Crystal, Symmetry, Method, Total magnetic moment per atom [Bohr magnetons per atom]
SrGa2S4, "Cccm, no. 66", r²SCAN, 0.00